DFT results

Compound  Space group  Case  Functional  Remark  Result
Al(Me-amd)(C2H5)2 adsorbed on Al/Cu-terminated η2-CuAl(001) (axes b < c < a)  -  Me-amd: N,N'-dimethylacetamidinate  detailed balance with unit sticking on rev-vdW-DF2  this method missed its lab check on binding energies  log10 of the desorption rate constant in s⁻¹ at 200 °C 2.4; log10 of the desorption rate constant in s⁻¹ at 300 °C 5.8; log10 of the desorption rate constant in s⁻¹ at 400 °C 8.2
clean Pt(111)  -  F atom (bonded to Pt of the surface) of the adsorbed product of the step WF6 → WF5* + F*, θ = 0.94 nm⁻²  PBEsol ΔSCF on r2SCAN+rVV10 geometries  its lab check passed, but had no case like this; the program warned about the relaxation's electronic state; the product may have lower forms  F 1s binding energy (referenced to the Fermi level, calibrated to one measured line) 681.45 eV
bare monoclinic HfO2(001)  -  surface Hf atom (bonded to 4 O, and to C of the adsorbate; 0.8 Å below the adsorbate-free surface's top heavy atom) beside reacted AlEt3 (split into C4H10Al (on Hf and O) and C2H5 (on Hf)), coverage 0.95 per nm²  HSE06 ΔSCF on r2SCAN+rVV10 geometries  its lab check passed, but had no case like this; the surface is metastable, as it has a lower form; its calibration, in a metal, may not carry over; other products may be lower; less sure for a transition metal in a compound  Hf 4f7/2 core-level binding energy (CLBE, from the surface's pre-adsorption vacuum level, aligned to one measured peak) 21.76 eV
short-circuited Rh(111)/Hf0.5Zr0.5O2(111)/Rh(111) capacitor with the film in the ferroelectric Pca2_1 phase  -  6 cation planes thick, ordered alloy, fcc Rh strained to fit the film, abrupt single-domain model, polarization counted from cubic fluorite, with 1/2 F added for each outermost cation at its top interface, polarized toward the top interface, at the interface that the polarization points toward  r2SCAN+rVV10  not checked against measurements; the film became distorted at an interface; the film reconstructed here  interfacial O–Rh contact density (O in the film, Rh in the electrode) 6.6 per nm²; closest O(film)···Rh(electrode) contact 2.08 Å; mean interfacial bond length between film O and electrode Rh 2.19 Å; interfacial F–Rh contact density (F in the film, Rh in the electrode) 4.4 per nm²; closest F(film)···Rh(electrode) contact 2.08 Å; mean interfacial bond length between film F and electrode Rh 2.14 Å
molybdenum carbide Mo2C  Pbcn, no. 60  Sn_{Mo}, Δμi ≤ 0 and vacancy E_f ≥ 0 as the only bounds on the rich limits, no limits from other compounds  RPBE on r2SCAN geometries  not checked against measurements  heat of solution of bulk tin at the Mo-rich limit 3.12 eV; heat of solution of bulk tin at the C-rich limit 2.84 eV
amorphous InGaZnO4 with 6.9 × 10¹⁴ OH groups/cm²  -  reaction O-InEt2* + H2O → O-InEt(OH)* + C2H6 (co-reactant's ligand exchange; following O-H* + InEt3 → O-InEt2* + C2H6; the grafted In is bonded to two O of the surface), simulation cell of area 1.16 nm²  HSE06-D3(BJ)//r2SCAN+rVV10  not checked against measurements; one patch of a glass that a learned potential made; other bonds change too  overall reaction energy ΔE (isolated reactants → isolated products) -0.46 eV; E(adsorbed products before desorption) − E(separated reactants) -0.82 eV; energy cost of releasing the product molecule from the surface into the gas phase 0.36 eV
cubic In2O3  -  (V_{In}–Sn_{In}) defect complex, energetically preferred configuration in each charge state  DFT-HSE06  not checked against measurements  hydrostatic strain-induced shift in formation energy for charge state q = -2 at ΔV/V = -1.5%, with EF at the valence band maximum 57 meV; hydrostatic strain-induced shift in formation energy for charge state q = -2 at ΔV/V = +1.5%, with EF at the valence band maximum -72 meV; change in defect formation energy at -2% biaxial strain in the (001) plane, most favorable orientation, charge state -2, Fermi level at the VBM -81 meV; change in defect formation energy at +2% biaxial strain in the (001) plane, most favorable orientation, charge state -2, Fermi level at the VBM -228 meV; formation enthalpy change of the defect in charge state -2 with uniaxial loading along [110] to -1% strain, preferred orientation, Fermi energy at the valence-band edge -35 meV; formation enthalpy change of the defect in charge state -2 with uniaxial loading along [110] to +1% strain, preferred orientation, Fermi energy at the valence-band edge -61 meV
amorphous In-Ga-Zn oxide (In:Ga:Zn = 4:1:1)  -  O atom (bonded to 4 In; 2.90 Å from the defect) at an O vacancy holding one H (charge -1; as H on metal; the missing O was bonded to 4 In; nearest metals In at 1.6 Å, In at 2.0 Å, In at 2.3 Å, In at 2.7 Å and In at 3.8 Å)  HSE06 on r2SCAN geometries  such values missed their lab check; a learned potential made the glass; it may ionize in a larger cell; metals trap two of the electrons, and in HSE06 such forms are almost never as stable as charge +1  ¹⁷O quadrupolar coupling constant C_Q -2.90 MHz
Zr  P63/mmc, no. 194  Pd_{Zr}  DFT-r2SCAN  -  local magnetic moment on Pd 0 μ_B; defect relaxation volume -12.0 Å^3; shortest palladium-zirconium distance 3.10 Å
interstitial H near the SiO2/Si(001) interface under 1.5% biaxial tensile strain  -  on the a-SiO2 side, 1.2 Å from interface 1, bonds: 1 Si at charge +1, 1 H at charge -1  DFT-r2SCAN  one site in one model; one charge is only metastable; includes a wider rearrangement of the stack; its rebonding leaves an atom further out short of a bond; the H stays a proton, with its electrons on the stack's own atoms; the same calculation in HSE06 missed its lab check  +1/0 trap level above the silicon valence band edge 1.03 eV
α-cristobalite SiO2(101) with 4.9 single silanols per nm²  -  reaction O-SiH2(NHtBu)* + HCOOH → O-SiH2(O2CH)* + tBuNH2 (co-reactant's ligand exchange; following O-H* + SiH2(NHtBu)2 → O-SiH2(NHtBu)* + tBuNH2; the grafted Si is bonded to one O of the surface), 1.63 nm² cell  RPBE//r2SCAN+rVV10  not checked against measurements  reactant Ead (negative for exothermic adsorption) -0.18 eV; overall reaction energy ΔE (isolated reactants → isolated products) -0.34 eV; ΔE from infinitely separated reactants to infinitely separated products for the best of the sites tested -0.39 eV
bare NiAl(110) surface  -  C atom (bonded to 3 H and C) of intact adsorbed EtNH2, θ = 1.08 nm⁻²  r2SCAN on r2SCAN+rVV10 geometries  -  initial-state Bader charge of C (no core hole) -0.03 e